Compound	Symmetry	System	Method	Softest optical mode frequency at q = 0 (negative if unstable) [cm⁻¹]
MoReS4	-	sheet	DFT (r2SCAN)	121.7
YSeH	P-6m2	-2.4% uniaxial strain along [11-20]	PET-OMAD-S+D3(BJ) (machine-learned potential)	208.3
delta2-MoN	-	+0.5% [0001] uniaxial strain	MACE-MPA-0 (machine-learned potential)	57.57
In2AlP2Sb	I-4m2	-0.75% biaxial strain in the (001) plane	DFT-LDA	42.90
Ta3VO10	Pm	+1.5% biaxial strain in the (100) plane	PET-MAD-S 1.6 (machine-learned potential)	-191.3
BiInBr6	-	sheet, +2.4% biaxial strain in its plane	PET-MAD-S 1.6+D3(BJ) (machine-learned potential)	30.76
SiGe	Ama2, orthorhombic	-	Tersoff (force field)	125.7
In8Te2Se3S3	P3m1, trigonal	-	PBE+D3(BJ)	13.46